- Cu₂HgSiSe₂Te₂ (Ama2): r2SCAN total-energy difference E − E(ordered Fmm2) 38.65 meV per atom
- KAgCl₃ (potassium silver chloride) (R3̄c), (0001) in-plane biaxial strain of -0.8%: OFR2 theoretical E_g 0.00 eV